Computed values

- Gd₂N (space group #166): PBEsol+U mean atomic volume 21.3 Å³/atom